Computed values

With DFT-LDA, we obtain for cubic Co2 Sc1 (space group Fd-3m, cubic) (in the UCo2 lattice) a magnetization M of 0.00 μB per atom.
With DFT-LDA, we obtain for orthorhombic Co1 Cu1 O4 (space group Cmmm, orthorhombic) (in the IrCuO4 lattice) a magnetization M of 0.39 μB per atom.
Calculations on orthorhombic Fe2 Ge1 Mn1 Si1 (space group Pmm2, orthorhombic) with r2SCAN meta-GGA yield a magnetization M of 1.48 μB per atom.
Calculations on L10 NiPt (+4.5% [001]/[100] shear strain) with WC yield a magnetization M of 0.49 μB per atom. Experimentally, unstrained NiPt (disordered, Fm-3m) has a saturation moment per atom of 0.25 μB (disordered, vibrating sample magnetometer).
Calculations on monoclinic Au4 V1 (space group C2/m, monoclinic) (biaxially strained by -2.4% in the (001) plane) with optB86b-vdW yield a magnetization M of 0.00 μB per atom. Measurements on unstrained Au4 V1 (I4/m) find a saturation moment per atom of 0.2 μB (approximate, one of several experimental values).
Calculations on cubic BaVS3 (barium vanadium trisulfide) (space group Pm-3m, cubic) (at 4 GPa) with rev-vdW-DF2 (remark: doubtful) yield a magnetization M of 0.06 μB per atom.
Calculations on monoclinic Co1 In3 Pd4 (space group P2/m, monoclinic) (biaxially strained by +1.6% in the (001) plane) with r2SCAN meta-GGA yield a magnetization M of 0.00 μB per atom.
Calculations on GdRu2GeSi (space group I4mm) with MVS yield a magnetization M of 1.44 μB per atom.